compound; symmetry; theory; result
Cs₄PBr; R3̄m; PBE; density of states within about 0.4 eV of the Fermi level 0.222 states/eV per atom
RbLi₄La; P6/mmm; SCAN; density of states within about 0.2 eV of the Fermi level 0.805 states/eV per atom